First-principles data

Task: estimate the rev-vdW-DF2 result for solid Hf(C16H34N2O2)2 (C16H34N2O2 has SMILES CN(CCN(C)CC([O-])C(C)(C)C)CC([O-])C(C)(C)C) (molecular crystal, space group P-1, 2 formula units per primitive cell, hypothetical packing copied from the Zr analogue, an ordered model of a disordered crystal).
Answer: mean Hf-O bond length 2.058 Å, mean Hf-N bond length 2.627 Å, shortest intermolecular H-H contact 2.10 Å, shortest intermolecular C-H contact 2.71 Å and shortest intermolecular C-C contact 3.46 Å